First-principles data

crystal; symmetry; case; functional; remark; result
monoclinic Zn(NO3)2·2H2O; P2_1/c; electrons; r2SCAN+SOC; The electrons are so heavy that they may hop rather than move in bands, which the calculation assumes; "highest power factor over relaxation time (300 K) 12 ×10¹⁰ W/(m K² s); highest power factor over relaxation time (600 K) 14 ×10¹⁰ W/(m K² s); highest power factor over relaxation time (900 K) 12 ×10¹⁰ W/(m K² s)"
AlVO4; C2221; electrons; HSE06+SOC; -; "highest power factor over relaxation time (300 K) 18 ×10¹⁰ W/(m K² s); highest power factor over relaxation time (600 K) 27 ×10¹⁰ W/(m K² s); highest power factor over relaxation time (900 K) 28 ×10¹⁰ W/(m K² s)"
cubic La2O3; -; at 300 K; r²SCAN; -; "lattice thermal conductivity 6.5 W/(m K); isotopically pure lattice thermal conductivity 6.5 W/(m K); lattice thermal conductivity in 100 nm grains 3.6 W/(m K); lattice thermal diffusivity 3.3 mm²/s; isochoric heat capacity 1.95 MJ/(m³ K); heat capacity weighted anharmonic linewidth percent of frequency 2.3"
orthorhombic Al2MnAsO8; Cmmm; -; r2SCAN+U; -; "rms displacement at 298 K (As, a) 0.049 Å; rms displacement at 298 K (As, b) 0.052 Å; rms displacement at 298 K (As, c) 0.044 Å; rms displacement at 298 K (O, a) 0.063 Å; rms displacement at 298 K (O, b) 0.066 Å; rms displacement at 298 K (O, c) 0.057 Å"
monoclinic TiInCoS3; P2_1/m; -; r2SCAN+rVV10; -; "mean phonon frequency (Co) 178 cm-1; mean phonon frequency (In) 56 cm-1; mean phonon frequency (Ti) 232 cm-1; mean phonon frequency (S) 251 cm-1"
triclinic FeLa2GeO6; P-1; -; r2SCAN+U; -; "mean on site force constant (La) 176 N/m; mean on site force constant (Fe) 185 N/m; mean on site force constant (Ge) 414 N/m; mean on site force constant (O) 175 N/m"
BaBi2O5; Cmcm; holes; HSE06+SOC; -; "Seebeck coefficient at 900 K (doping 1e+18 per cm³) -8 μV/K; Seebeck coefficient at 900 K (doping 1e+19 per cm³) -3 μV/K; Seebeck coefficient at 900 K (doping 1e+20 per cm³) 44 μV/K; Seebeck coefficient at 900 K (doping 1e+21 per cm³) 106 μV/K"
orthorhombic CaN2H14B2; Pbcn; -; r2SCAN+rVV10; -; "mean on site force constant (Ca) 99 N/m; mean on site force constant (B) 504 N/m; mean on site force constant (N) 792 N/m; mean on site force constant (H) 197 N/m"
orthorhombic SnAg2TeS2; Imm2; -; HSE06+SOC; -; "undoped Seebeck coefficient with scattering by density of states (600 K) -782 μV/K; undoped Seebeck coefficient with scattering by density of states (900 K) -521 μV/K"
monoclinic Sn3Sr2O8; C2/m; -; r²SCAN; -; "electronic permittivity 3.41; ionic permittivity 5.42; refractive index 1.85; birefringence 0.121; reflectance below the gap 0.089; electronic polarisability 20.7 Å³ per formula unit"
monoclinic C6H15NO8; P2_1; -; HSE06; -; "electronic permittivity 2.34; refractive index 1.53; birefringence 0.074; reflectance below the gap 0.044; electronic polarisability 17.5 Å³ per formula unit"
monoclinic V2AgTlO6; C2/c; -; r²SCAN; -; "mean on site force constant (Tl) 35 N/m; mean on site force constant (Ag) 48 N/m; mean on site force constant (V) 744 N/m; mean on site force constant (O) 231 N/m"
hexagonal SnNaP; P6_3mc; -; r2SCAN+rVV10 and r2SCAN; -; "strongest infrared line 272 cm-1; strongest infrared line's intensity 603 km/mol; total infrared intensity 872 km/mol; highest polar longitudinal frequency 325 cm-1"
cubic ordered Ga0.875Al0.125Sb; F-43m; at 600 K; r2SCAN+rVV10; -; "lattice thermal conductivity 15 W/(m K); isotopically pure lattice thermal conductivity 15 W/(m K); lattice thermal conductivity in 100 nm grains 5.3 W/(m K); lattice thermal diffusivity 10 mm²/s; isochoric heat capacity 1.43 MJ/(m³ K); heat capacity weighted anharmonic linewidth percent of frequency 1.2"
monoclinic ScAuSrS3; P2_1/m; -; r²SCAN; -; "mean on site force constant (Sr) 71 N/m; mean on site force constant (Au) 160 N/m; mean on site force constant (Sc) 117 N/m; mean on site force constant (S) 105 N/m"
orthorhombic Ag2GeSeS2; Cmc2_1; holes; HSE06+SOC; -; "Seebeck coefficient at 600 K (doping 1e+18 per cm³) 672 μV/K; Seebeck coefficient at 600 K (doping 1e+19 per cm³) 474 μV/K; Seebeck coefficient at 600 K (doping 1e+20 per cm³) 282 μV/K; Seebeck coefficient at 600 K (doping 1e+21 per cm³) 120 μV/K"
orthorhombic In2ScS4; Imma; at 300 K; r²SCAN; -; "frequency below which heat is carried in 100 nm grains (50%) 45 cm-1; frequency below which heat is carried in 100 nm grains (90%) 174 cm-1"
Ag2MgTiSe4; I-4; electrons; HSE06+SOC; -; "Seebeck coefficient at 300 K (doping 1e+18 per cm³) -616 μV/K; Seebeck coefficient at 300 K (doping 1e+19 per cm³) -419 μV/K; Seebeck coefficient at 300 K (doping 1e+20 per cm³) -228 μV/K; Seebeck coefficient at 300 K (doping 1e+21 per cm³) -68 μV/K"
hexagonal ZnPdSm; P-62m; -; r²SCAN; -; "plasma energy (a) 3.3 eV; plasma energy (c) 4.6 eV"
tetragonal Ca4GeS5; I4; -; r²SCAN; -; "hole Frohlich coupling 4.13; hole polaron binding 119 meV; mean longitudinal polar phonon 27 meV"
monoclinic ZnCu2F8; P2_1/c; -; r²SCAN; -; "vibrational free energy (50 K) 55 meV/atom; vibrational free energy (100 K) 52 meV/atom; vibrational free energy (200 K) 40 meV/atom; vibrational free energy (298 K) 18 meV/atom; vibrational free energy (600 K) -85 meV/atom; vibrational free energy (1000 K) -279 meV/atom"
triclinic TiMg4N4; P-1; at 300 K; r²SCAN; -; "cubic forces at classical thermal displacements percent of harmonic 14; four phonon percent of heat carrying phonons scattering 4; tunnelling percent of conductivity 5"
rhombohedral AlSiTe; R-3m; at 600 K; r2SCAN+rVV10; -; "median speed (heat carriers along the best direction) 2.1 km/s; median lifetime (heat carriers along the best direction) 23 ps"
K4SrU3O12; Im-3m; -; r2SCAN+SOC; -; undoped conductivity over relaxation time (900 K) 0.00033 ×10¹⁸ per Ω m s
Sc2S3; Pnma; -; r²SCAN; -; "mean phonon frequency (Sc) 199 cm-1; mean phonon frequency (S) 235 cm-1"
ilmenite-type MnZnO3; -; at 600 K; r2SCAN+U; -; "lattice thermal conductivity (a) 5.7 W/(m K); lattice thermal conductivity (b) 5.7 W/(m K); lattice thermal conductivity (c) 3.5 W/(m K)"
monoclinic NaInCr2O8·2H2O; C2/m; holes; HSE06+SOC; -; "Seebeck coefficient at 300 K (doping 1e+18 per cm³) 691 μV/K; Seebeck coefficient at 300 K (doping 1e+19 per cm³) 493 μV/K; Seebeck coefficient at 300 K (doping 1e+20 per cm³) 301 μV/K; Seebeck coefficient at 300 K (doping 1e+21 per cm³) 134 μV/K"
tetragonal CoSr3ON2; P4/mmm; -; r²SCAN; -; "nearest neighbours (Co–N) 1.77 Å; nearest neighbours (Sr–O) 2.51 Å"
C49 TiSi2; -; at 300 K; r²SCAN; -; "median speed (heat carriers along the worst direction) 3.3 km/s; median lifetime (heat carriers along the worst direction) 9.5 ps"
monoclinic GaCdCuS3; Cm; at 300 K; r²SCAN; -; "lattice thermal conductivity (a) 5.7 W/(m K); lattice thermal conductivity (b) 7.2 W/(m K); lattice thermal conductivity (c) 5.5 W/(m K)"
trigonal Pt2AgSe3; P-3m1; -; r2SCAN+SOC; The undoped crystal's own electrons and holes change the coefficient by 10 μV/K or more up to 10¹⁹ per cm³ at 300 K, up to 10²⁰ at 600 K and up to 10²¹ at 900 K, and the second set's often at heavier doping and lower temperature too. Those values, of which some even have their sign reversed, hang on the gap, and on giving electrons and holes the same relaxation time. r2SCAN usually makes a gap too narrow. HSE06 gives these bands a gap of 0.55 eV; "undoped conductivity over relaxation time (300 K) 0.086 ×10¹⁸ per Ω m s; undoped conductivity over relaxation time (600 K) 2.5 ×10¹⁸ per Ω m s; undoped conductivity over relaxation time (900 K) 9.5 ×10¹⁸ per Ω m s"
LaCrO3; Pnma; at 600 K; r2SCAN+U; -; "lattice thermal conductivity within one 100 nm grain (a) 2.7 W/(m K); lattice thermal conductivity within one 100 nm grain (b) 2.2 W/(m K); lattice thermal conductivity within one 100 nm grain (c) 2.7 W/(m K)"